β-Ga2O3 (C2/m) with Si on 4.17% of the Ga sites (1.6×10²¹ cm⁻³), periodic array of neutral dopants, site beside 4 O, at the undoped r2SCAN lattice, a competing form, moved to the site beside 6 O, site symmetry m by r2SCAN meta-GGA (remark: not checked against measurements) => energy relative to the preferred form with site symmetry m 0.78 eV, average bond length around Si 1.832 Å, shortest bond length around Si 1.782 Å, largest first-shell Si–neighbor separation 1.889 Å, distance of Si from the ideal lattice position 0.04 Å
bare (0001) surface of α-Al₂O₃, C atom (in CH3Al; bonded to 3 H and Al) of reacted AlMe3 (split into CH3Al (on O) and 2 × CH3 (on Al)), coverage 0.73 per nm² by r²SCAN ΔSCF on r²SCAN+rVV10 geometries (remark: its lab check passed, but had no case like this; other products may be lower) => C 1s XPS peak position on a binding-energy scale zeroed at the adsorbate-free surface's vacuum level and calibrated with one measured line 288.14 eV